compound  case  method  remark  result
otherwise H-covered Ge(001)-2×1  reaction Ge2H6(g) → Ge2H5* + H* (dissociative adsorption) at the two atoms of one dimer (bare Ge and bare Ge), 2.56 nm² cell  HSE06-D3(BJ)//r²SCAN+rVV10 with a ωB97M-V cluster correction  r2SCAN+rVV10 missed its lab check on barriers  activation barrier from the adsorbed state 0.79 eV; transition-state energy relative to the separated reactants 0.12 eV; reverse barrier height Eb,rev 2.30 eV; energetic span δE, max(Ej − Ei) with state j after state i 0.79 eV
Cl-terminated Si(100)-(2×1), one Cl per dimer atom  etch step (*Si)2GeCl2 + HCl(g) → (*Si)GeCl3 + *SiH (HCl breaking the Ge-Si back bond; once the site has reacted with 1 Cl2; Ge in place of the reacting Si atom), surface unit cell of 1.18 nm²  HSE06-D3(BJ)//r²SCAN+rVV10  r2SCAN+rVV10 missed its lab check on barriers; a lower path may exist; includes the strain of a crowded layer  intrinsic activation energy (relative to the adsorbed reactant) 1.72 eV; transition-state energy relative to the separated reactants 1.44 eV; transition-state energy relative to the final state, ETS − EFS 2.10 eV
α-quartz SiO2(0001) surface with 9.7 geminal OH groups per nm²  etch step (*O)Si(OH)3 + H2O(g) + H2O(g) → *OH + H2O(g) + Si(OH)4(g) (H2O breaking the last Si-O back bond, with a second H2O as the proton's relay; once the site has reacted with 1 H2O), 1.44 nm² supercell  rev-vdW-DF2//r²SCAN+rVV10  r2SCAN+rVV10 missed its lab check on barriers; a higher saddle may lie on the way  energy barrier from the adsorbed reactants to the transition state 2.12 eV; transition-state energy relative to the separated reactants 0.96 eV; activation energy of the reverse reaction starting from the adsorbed products 1.95 eV
β-Si3N4(0001) with 6.0 NH2 and 6.0 NH per nm²  etch step (*N)2(*NH)Si(OCH3) + HF(g) → (*N)2SiF(OCH3)···*NH2 (HF adding across the Si-N back bond (to *NH)), 1.50 nm² cell  r²SCAN+rVV10  this method missed its lab check on barriers  energy barrier from the adsorbed reactants to the transition state 1.36 eV; transition-state energy relative to the separated reactants 0.59 eV; back-reaction barrier 0.28 eV
amorphous TiO2 with 4.1 OH per nm²  reaction MoF6 → MoF5* + F*, 1.46 nm² cell  rev-vdW-DF2//r²SCAN+rVV10  r2SCAN+rVV10 missed its lab check on barriers; a lower path may exist; one patch of a glass that a learned potential made  Ea from the adsorbed state 0.45 eV; transition-state energy relative to the separated reactants -0.17 eV
otherwise H-covered Si(001)-2×1 with rebonded SB steps  reaction PH3(g) → PH2* + H* (dissociative adsorption; PH2 goes to the Si atom and H to the Ge atom) at two neighbouring rebonded atoms at a step's foot (bare Si and bare Ge), 4.73 nm² cell  rev-vdW-DF2//r²SCAN+rVV10  r2SCAN+rVV10 missed its lab check on barriers  activation barrier from the adsorbed state 0.21 eV; transition-state energy relative to the separated reactants -1.03 eV; reverse barrier height Eb,rev 1.14 eV
bare W(110) surface  reaction Mo(C6H6)2 → C12H11Mo* + H* (by C-H scission) at a full inhibitor layer of aniline (bound by aniline → C6H6N* + ½ H2; 2.0 per nm²), 1.48 nm² surface unit cell  rev-vdW-DF2//r²SCAN+rVV10  not checked against measurements; a spectator ligand has slipped on or left its metal; an unconfirmed saddle; other bonds change too  Ea from the adsorbed state 1.41 eV
hydroxylated α-Al2O3(1-102), with 4.1 terminal OH and 4.1 bridging OH per nm²  reaction O-H* + SiMe3(NMe2) → O-SiMe3* + HNMe2 (first ligand exchange), surface cell area 1.22 nm²  RPBE//r²SCAN+rVV10  r2SCAN+rVV10 missed its lab check on barriers; other bonds change too; the saddle may be that of another motion  activation barrier from the adsorbed state 0.53 eV; transition-state energy relative to the separated reactants 0.67 eV; reverse reaction barrier relative to the adsorbed product state 0.73 eV; overall energy barrier including desorption (largest rise from any state to a later one) 0.92 eV
a-HfO2 with a surface OH coverage of 6.7 per nm²  reaction O-H* + SiMe3(OMe) → O-SiMe3* + MeOH (SiMe3(OMe) = methoxytrimethylsilane), 1.19 nm² surface unit cell  rev-vdW-DF2//r²SCAN+rVV10  r2SCAN+rVV10 missed its lab check on barriers; one patch of a glass that a learned potential made  Ea from the adsorbed state 1.05 eV; transition-state energy relative to the separated reactants 0.00 eV
amorphous Ta2O5 with 4.7 OH per nm²  reaction O-H* + Ru(EtCp)2 → O-Ru(EtCp)* + EtCpH (Ru(EtCp)2 = bis(ethylcyclopentadienyl)ruthenium), 1.27 nm² cell  optB88-vdW//r²SCAN+rVV10  r2SCAN+rVV10 missed its lab check on barriers; one patch of a glass that a learned potential made; the slab has a lower form  Ea from the adsorbed state 1.39 eV; transition-state energy relative to the separated reactants -0.16 eV